DFT results

compound	space group	case	theory	remark	result
Zr2TiO6 (001)	P42/mnm, #136	slab thickness = 14.1 Å	HSE	-	mean distance to the nearest neighbour 1.954 Å; distance between the film's outermost nuclei 12.49 Å; shortest distance between two atoms 1.843 Å
BaMo2F8 (010)	Immm, #71	slab thickness = 12.5 Å	WC	not the ground state	electron affinity 3.93 eV
VNbO4	C2/c, #15	-	HSE12	-	computed band gap 2.82 eV
V5Ru2	C2/m	(001) surface, 13.1 Å film	HSE	-	computed band gap 0.00 eV